With r2SCAN, we obtain for CuGa2AsSe2 (space group I-4m2) a calculated bandgap energy of 0.19 eV.